rutile TiO2 with 2 Ga for Ti and 1 Mo for Ti in 8 formula units (lowest arrangement found, stress-free, space group Imm2, the ideal rutile cell's axes a ≤ b) was studied in LDA (remark: not checked against measurements; the cell is polar, so this may be a frozen ferroelectric's response; undoped rutile TiO2 comes out much too soft; includes local shifts around the defects), where its ionic polarization from formal charges equals 10.9 μC/cm².
Ti adatom on free-standing monolayer GaSe was studied in r²SCAN+rVV10 (remark: the same atoms are lower as another defect; not checked against measurements), where its binding energy of the free neutral atom to the sheet (positive if bound) equals 2.69 eV.
Within B3LYP-D4/C-PCM, the second intermediate in the aqueous cleavage of the Sn-O bond of Sn(OH)3-OSn(OH)3 (a cluster model of SnO2) by two HF (3 further explicit waters, etchant at 1 mol/L, its parts already together, a path on which the metal first binds the new group; at this point: with the bond whole and a new group other than water on the metal) is found to have a Sn-O distance (bond to the leaving group) of 2.126 Å.
Within DD-PBE0 on HSE06 geometries, the complex formed by substitutional In and a native Si interstitial (In_Si–Siᵢ) in Si (charge 0, spin 1/2, about Cs symmetry, nucleus: Si with 4 Si at 2.35 to 2.40 Å, 2.73 Å from the atom with the most spin) (remark: probably depends on the cell's size) is found to have a net spin on the atom (in its Voronoi cell) of 0.030 electrons.